{"formula": "gaseous Sb(SiH3)3", "case": "name: tris(silyl)antimony", "xc": "ωB97X-D3(BJ)", "Sb–Si distance (center to ligand) [angstrom]": 2.527, "Si–Sb–Si angle [deg]": 88}